First-principles data

bare α-Al2O3(0001), F atom (bonded to C, and to Al of the surface) of intact adsorbed CF3COOH, coverage 0.73 per nm² by r²SCAN on r²SCAN+rVV10 geometries (remark: at best metastable, as a reacted form is lower; a bond of the surface opens) => ground-state Bader charge of F -0.69 e, Bader charge on F in the core-hole state, including the charge of the hole 0.02 e, adsorbate Bader electron gain in the core-hole state (overstates charge transfer) 0.16
Mo(110)-(2×1)-O (θ = 1/2, 3-fold hollow sites), F atom (bonded to 3 Mo of the surface) of reacted HF (split into F (on Mo) and H (on Mo)), areal coverage of 0.89 per square nanometer by r²SCAN on r²SCAN+rVV10 geometries (remark: other products may be lower) => ground-state Bader charge of F -0.71 e, Bader charge on F in the core-hole state, including the charge of the hole -0.06 e, adsorbate Bader electron gain in the core-hole state (overstates charge transfer) 0.35
hydroxylated monoclinic HfO2 (-111) facet with 2.3 terminal OH and 2.3 μ-OH groups per nm², F atom (bonded to N; one of 3 alike) of intact adsorbed NF3, areal coverage of 0.76 per square nanometer by r²SCAN on r²SCAN+rVV10 geometries (remark: at best metastable, as a reacted form is lower; less sure, as electrons probably drifted into a level that the hole pulls down) => Bader charge on F in the core-hole state, including the charge of the hole 0.20 e, adsorbate Bader electron gain in the core-hole state (overstates charge transfer) 0.30
NbAl3 [I4/mmm], F migration by the interstitial mechanism, at the highest saddle for diffusion within the (001) plane, F next to 2 Al by r²SCAN => Bader charge on F -1.05 e, V_Bader(F) 9.8 Å³
TiN (titanium(III) nitride) [Fm-3m], F_N at the unstable stacking fault along the 1/2[1-10] slip path on (110) by r²SCAN => Q_Bader(F), site nearest the fault plane -0.88 e, distance between fluorine and its closest atom, for F on the site nearest the fault plane 2.145 Å, QTAIM charge of F at a site remote from the fault -0.90 e, distance between F and its closest neighboring atom, far from the fault 2.304 Å, relaxation volume far from the fault 4.3 Å³
clean Si(100)-p(2×2) surface with asymmetric dimers, F atom (in FS; bonded to S) of reacted SF4 (split into FS (on Si) and 3 × F (on Si)), areal coverage of 0.85 per square nanometer by r²SCAN on r²SCAN+rVV10 geometries (remark: other products may be lower) => ground-state Bader charge of F -0.65 e
anatase (titanium(IV) oxide), Y-F pair (Y_{Ti}–F_{O}), charge 0, atom: F with 2 Ti at 2.15 to 2.17 Å, 1 Y at 2.25 Å and 6 O at 2.67 to 2.73 Å, part of the defect by r²SCAN => ground-state Bader charge of F -0.80 e
TiAl3 [I4/mmm], F migration by the interstitial mechanism, at the highest saddle for diffusion in three dimensions, F next to 1 Al and 2 Ti by r²SCAN => Bader charge on F -1.01 e, V_Bader(F) 9.7 Å³
α-cristobalite SiO2(101) surface with 4.9 single silanol groups per nm², F atom (in C2F4; bonded to C; one of 4 alike) of reacted C2F4 (turned into C2HF4O (with OH from the slab, on Si)), areal coverage of 0.61 per square nanometer by r²SCAN on r²SCAN+rVV10 geometries (remark: other products may be lower) => ground-state Bader charge of F -0.65 e, Bader charge on F in the core-hole state, including the charge of the hole 0.07 e, adsorbate Bader electron gain in the core-hole state (overstates charge transfer) 0.21, initial-state F 1s CLS range over like atoms (max − min) 0.33 eV
pristine (-111) facet of m-ZrO2, F atom (bonded to 2 Zr of the surface) of reacted NF3 (split into NO (with O from the slab, with no bond to the surface) and 3 × F (on Zr)), areal coverage of 0.75 per square nanometer by r²SCAN on r²SCAN+rVV10 geometries (remark: other products may be lower) => ground-state Bader charge of F -0.78 e, Bader charge on F in the core-hole state, including the charge of the hole -0.02 e, adsorbate Bader electron gain in the core-hole state (overstates charge transfer) 0.29
clean C54-TiSi2(001) slab, F atom (bonded to C, and to Ti of the surface) of intact adsorbed CHF3, areal coverage of 0.64 per square nanometer by r²SCAN on r²SCAN+rVV10 geometries (remark: the thin slab distorts; the surface is metastable, as it has a lower form) => ground-state Bader charge of F -0.70 e, Bader charge on F in the core-hole state, including the charge of the hole -0.01 e, adsorbate Bader electron gain in the core-hole state (overstates charge transfer) 0.36
TiAl (titanium monoaluminide) [P4/mmm], F interstitial, ground-state configuration, F adjacent to 1 Al and 4 Ti by r²SCAN (remark: run without spin, though r2SCAN would give the crystal moments) => Bader charge on F -0.99 e, V_Bader(F) 9.2 Å³
Ru(0001)-(1×1)-H with H in all fcc hollows, F atom (in CHF3, which has no bond to the surface; bonded to C; one of 3 alike) of reacted CF3 (turned into CHF3 (with H from the slab, with no bond to the surface)), areal coverage of 0.99 per square nanometer by r²SCAN on r²SCAN+rVV10 geometries (remark: other products may be lower) => ground-state Bader charge of F -0.67 e, Bader charge on F in the core-hole state, including the charge of the hole 0.05 e, adsorbate Bader electron gain in the core-hole state (overstates charge transfer) 0.14
amorphous InGaZnO4 with a surface OH density of 6.9 nm⁻², F atom (in F6Mo; bonded to Mo, and to In of the surface; one of 2 alike) of reacted MoF6 (turned into F6MoO (with O from the slab, on In and Zn)), areal coverage of 0.86 per square nanometer by r²SCAN on r²SCAN+rVV10 geometries (remark: one small patch, and a learned potential made the glass; the surface is metastable, as it has a lower form; other products may be lower) => ground-state Bader charge of F -0.75 e, Bader charge on F in the core-hole state, including the charge of the hole -0.04 e, adsorbate Bader electron gain in the core-hole state (overstates charge transfer) 0.27, initial-state F 1s CLS range over like atoms (max − min) 0.30 eV
amorphous Si3N4 surface with 4.3 NH2 and 4.3 NH groups per nm², F atom (bonded to Si of the surface; the lower in binding energy of 2 such) of reacted F2 (split into 2 × F (on Si)), areal coverage of 0.86 per square nanometer by r²SCAN on r²SCAN+rVV10 geometries (remark: one small patch, and a learned potential made the glass; the surface is metastable, as it has a lower form; other products may be lower) => ground-state Bader charge of F -0.86 e, Bader charge on F in the core-hole state, including the charge of the hole -0.05 e, adsorbate Bader electron gain in the core-hole state (overstates charge transfer) 0.18
bare AlN (10-10) substrate, F atom (in F3Si; bonded to Si; one of 2 alike) of reacted SiF4 (split into F3Si (on Al and N) and F (on Al)), areal coverage of 1.08 per square nanometer by r²SCAN on r²SCAN+rVV10 geometries (remark: other products may be lower) => ground-state Bader charge of F -0.83 e, Bader charge on F in the core-hole state, including the charge of the hole 0.00 e, adsorbate Bader electron gain in the core-hole state (overstates charge transfer) 0.17
4H-carborundum, P-F pair (P_{Si}–F_{C}), 4H polytype, charge 0, on the Si site with 4 C at 1.89 to 1.90 Å and the C site with 4 Si at 1.89 Å, atom: F with 2 Si at 1.62 to 1.95 Å, part of the defect by r²SCAN => ground-state Bader charge of F -0.96 e
IrO2 (iridium(IV) oxide) [P4_2/mnm], bound F–vacancy pair, with the vacancy on the O site,, F adjacent to 3 Ir and 1 O by r²SCAN => Bader charge on F -0.63 e, V_Bader(F) 9.6 Å³
bare Ir(111) surface, F atom (in F5Mo; bonded to Mo; one of 3 alike) of the adsorbed product of the step MoF6 → MoF5* + F*, areal coverage of 0.98 per square nanometer by r²SCAN on r²SCAN+rVV10 geometries (remark: the product may have lower forms) => ground-state Bader charge of F -0.56 e, Bader charge on F in the core-hole state, including the charge of the hole 0.03 e, adsorbate Bader electron gain in the core-hole state (overstates charge transfer) 0.77, initial-state F 1s CLS range over like atoms (max − min) 0.11 eV
added fluorine atom in amorphous W2N, in one cell, at the highest saddle of the easiest endless path, with nearby atoms W 2.06, W 2.08, W 2.26, W 2.51 Å away by r²SCAN (remark: a learned potential made the glass) => F Bader charge -0.83 e, approximate partial molar volume of fluorine (per atom) 10.8 Å³, max. displacement u_max of the host atoms (reached by W) 0.62 Å
added fluorine atom in amorphous Ti35Si22N43, in one cell, at the most stable site, with nearby atoms Ti 2.02, Ti 2.02, N 2.59 Å away by r²SCAN (remark: a learned potential made the glass) => F Bader charge -0.79 e, approximate partial molar volume of fluorine (per atom) 4.3 Å³, change in the cell's magnetic moment on adding F -2.04 μB, max. displacement u_max of the host atoms (reached by N) 0.35 Å
bare Rh(111) surface, F atom (bonded to Mo; F-Mo 1.87 Å) of intact adsorbed MoF6, areal coverage of 1.01 per square nanometer by r²SCAN on r²SCAN+rVV10 geometries => ground-state Bader charge of F -0.55 e
bare Cu(111) surface, F atom (bonded to 3 Cu of the surface; one of 3 alike) of reacted BrF3 (split into Br (on Cu) and 3 × F (on Cu)), areal coverage of 1.14 per square nanometer by r²SCAN on r²SCAN+rVV10 geometries (remark: other products may be lower) => ground-state Bader charge of F -0.70 e, Bader charge on F in the core-hole state, including the charge of the hole -0.06 e, adsorbate Bader electron gain in the core-hole state (overstates charge transfer) 0.41, initial-state F 1s CLS range over like atoms (max − min) 0.11 eV
wurtzite gallium mononitride [P6_3mc], F-P pair (F_{i}–P_{N}), charge +3, atom: F with 3 Ga at 1.93 to 2.21 Å and 1 P at 2.44 Å, part of the defect by r²SCAN => ground-state Bader charge of F -0.82 e
TiSi (titanium monosilicide) [Pnma], interstitial F diffusion, at the top of the highest barrier on the 3D diffusion pathway, 1 Si and 2 Ti neighboring F by r²SCAN => Bader charge on F -1.00 e, V_Bader(F) 9.0 Å³
beta-gallium sesquioxide, F-Al pair (F_{O}–Al_{Ga}), charge +1, on the Ga site with 6 O at 1.94 to 2.07 Å and the O site with 3 Ga at 1.84 to 1.94 Å, atom: F with 2 Ga at 1.95 to 2.25 Å and 1 Al at 2.02 Å, part of the defect by r²SCAN => ground-state Bader charge of F -0.83 e
clean (010) face of orthorhombic NiSi (Pnma, shortest axis b), F atom (bonded to C; one of 2 alike) of intact adsorbed CF2, areal coverage of 0.89 per square nanometer by r²SCAN on r²SCAN+rVV10 geometries (remark: the thin slab distorts; the surface is metastable, as it has a lower form; at best metastable, as a reacted form is lower; a bond of the surface opens) => ground-state Bader charge of F -0.68 e, Bader charge on F in the core-hole state, including the charge of the hole 0.02 e, adsorbate Bader electron gain in the core-hole state (overstates charge transfer) 0.54, initial-state F 1s CLS range over like atoms (max − min) 0.08 eV
bare Co(0001), F atom (bonded to 3 Co of the surface; one of 3 alike) of reacted NF3 (split into N (on Co) and 3 × F (on Co)), coverage 1.19 per nm² by r²SCAN on r²SCAN+rVV10 geometries (remark: other products may be lower) => ground-state Bader charge of F -0.69 e, Bader charge on F in the core-hole state, including the charge of the hole -0.05 e, adsorbate Bader electron gain in the core-hole state (overstates charge transfer) 0.41, initial-state F 1s CLS range over like atoms (max − min) 0.10 eV
HfN [Fm-3m], interstitial F, most stable site, F next to 4 Hf and 4 N by r²SCAN => Bader charge on F -0.80 e, V_Bader(F) 6.8 Å³
added fluorine atom in amorphous Ta2N, single supercell, lowest-energy position, d(Ta) = 2.15, 2.19, 2.26 Å by r²SCAN (remark: a learned potential made the glass) => F Bader charge -0.82 e, approximate partial molar volume of fluorine (per atom) 3.7 Å³, max. displacement u_max of the host atoms (reached by Ta) 0.23 Å